DFT results

| formula | space group | case | theory | remark | result |
|---|---|---|---|---|---|
| HgMgP4PbSi | I-4, No. 82 | - | HSE | doubtful | conduction-band effective mass 0.13 mₑ |
| MnSn | P6/mmm, No. 191 | (10-10) slab, film thickness 16.9 Å | HSE | doubtful: it includes the strain energy of another functional's geometry | surface energy γ 0.46 J/m^2 |
| La2MgY | P4mm, No. 99 | (110) slab, film thickness 5.2 Å | GGA-PBEsol | - | surface energy γ 0.89 J/m^2 |
| AlCTi3 | C2/m, No. 12 | Al-site As, site fraction 1/7 | GGA-PBEsol | - | density of states within about 0.4 eV of the Fermi energy 0.747 states/eV per atom |
| S4SnZr | - | neutral Sn on the Zr site in a sheet, periodic cell with 36 atoms | GGA-PBEsol | - | E_vac − E_VBM 6.61 eV |
| LaVO4 | I41/a | (001) surface, 5.9 Å film | GGA-PBEsol | - | computed minimum direct energy gap 3.291 eV |
| CrPPdPt4 | P4/mmm, No. 123 | Pt-site Ni, site fraction 1/16 | GGA-PBEsol | - | energy of substitution 0.15 eV |
| BeLi2SiTe4 | I-4, No. 82 | Li-site Na (site 1 of 2), site fraction 1/8 | optB86b-vdW | doubtful: it includes the strain energy of another functional's geometry | energy of substitution 0.49 eV |
| Hf3TiPd2 | P4mm | neutral Pd vacancy (8-fold site), 24-atom cell, from the pure elements | GGA-PBEsol | - | ΔEf 2.46 eV |
| CGaNbTi | P-6m2, No. 187 | - | GGA-PBEsol | - | single-crystal elastic constant C33 287.5 GPa; single-crystal elastic constant C44 131.6 GPa; Poisson's ratio (Voigt–Reuss–Hill average) 0.232 |
| N2OZr8 | C2/m, No. 12 | neutral N-site vacancy, periodic cell with 33 atoms | BEEF-vdW | - | density of states within about 0.4 eV of the Fermi energy 0.726 states/eV per atom |
| InNi2U | Fm-3m, No. 225 | (110) slab, film thickness 4.5 Å | LDA+SOC | doubtful: the run may have ended in a false, metastable or unconverged electronic or spin state | net spin moment 0.00 μB/atom |